First-principles data

r2SCAN meta-GGA predicts that CdAlS2F (P4/mmm) has a density of states within about 0.2 eV of the Fermi level of 0.112 states/eV per atom.
LAK gives hexagonal Al₆AgNi (P6̄m2, no. 187) a density of states within about 0.2 eV of the Fermi level of 0.477 states/eV per atom.
RPBE predicts that LaFeO2S (P4/mmm) has a density of states within about 0.2 eV of the Fermi level of 0.525 states/eV per atom, a spin polarisation near the Fermi level of -55.95 % and a largest spin moment on one atom of 3.010 μB.
DFT (PBEsol) predicts that B8 AlAs has a density of states within about 0.2 eV of the Fermi level of 0.206 states/eV per atom, a mean Fermi velocity of 6.506 10⁵ m/s and an energy relative to the zinc blende structure of 169.6 meV/atom.
DFT (PBE) predicts that orthorhombic SnTaS₄ (Cmmm, no. 65) has a density of states within about 0.2 eV of the Fermi level of 0.276 states/eV per atom.
DFT-LDA predicts that monoclinic Co₃Rh (P2₁/m, no. 11) (ε_biax = -4.5% in the (100) plane, all other strains zero) has a density of states within about 0.2 eV of the Fermi level of 1.416 states/eV per atom, a spin polarisation near the Fermi level of 16.75 %, a largest spin moment on one atom of 1.221 μB, an energy relative to the unstrained cell of 95.11 meV/atom and a mean in-plane stress, positive in tension of -34.75 GPa.
DFT (PBEsol) predicts that Ni2AuAg (Pmm2) (-3% uniaxial strain along [100]) has a density of states within about 0.2 eV of the Fermi level of 1.170 states/eV per atom, a mean Fermi velocity of 2.379 10⁵ m/s, a spin polarisation near the Fermi level of -54.82 %, a largest spin moment on one atom of 0.319 μB, an energy relative to the unstrained cell of 7.138 meV/atom and a uniaxial stress, positive in tension of -5.952 GPa.
DFT (PBE) gives orthorhombic CdTi₂Si (Pmmm, no. 47) (applied [010]–[100] shear of +5.4%) a density of states within about 0.2 eV of the Fermi level of 0.906 states/eV per atom, a mean Fermi velocity of 2.396 10⁵ m/s, an energy relative to the unstrained cell of 11.38 meV/atom and a shear stress of 4.024 GPa.